r2SCAN+rVV10 gives the reaction Ti-O + H2 → Ti-H + H-O of one molecule with one Ti-O bond in vitreous TiO2 (at one 1.92 Å bond picked as typical, with the attacked Ti bonded to 6 O, and the leaving O to 3 Ti at angles of 97° and 155° to the bond, in the product) (remark: a learned potential made the glass; reducing the cations instead may be far more favourable; the attacked bond doesn't fully break) a Bader charge on Ti at the site of attack of 2.19 e, a net Bader charge on the departing O of -1.27 e, a Bader charge on the attacking H atom of the molecule of -0.35 e and a net Bader charge on the transferring H of 0.64 e.